We ran PBEsol on rescaled r2SCAN geometries on the V_Pt–I complex in cubic PtAl2 (Fm-3m, #225) (I coordinated by 8 Al) (remark: not checked against measurements; the lowest interstitial has a host atom off its site, which may take a high barrier to reach; in the undisturbed crystal it would dissolve less, bind to vacancies much more strongly and perhaps move faster) and found that its binding energy of interstitial I to the vacancy (positive if they attract, without zero-point energy) is 2.32 eV and its binding energy of interstitial I to the vacancy (positive if they attract, with zero-point energy from r2SCAN) is 2.32 eV.

We ran RPBE on rescaled r2SCAN geometries on I trapped at a vacancy of Ir in IrSi (Pnma) (I next to 6 Si and 4 Ir) (remark: not checked against measurements; the lowest interstitial has a host atom off its site, which may take a high barrier to reach; the small cell strains the interstitial, raising its energy) and found that its binding energy of interstitial I to the vacancy (positive if they attract, without zero-point energy) is 2.16 eV and its binding energy of interstitial I to the vacancy (positive if they attract, with zero-point energy from r2SCAN) is 2.16 eV.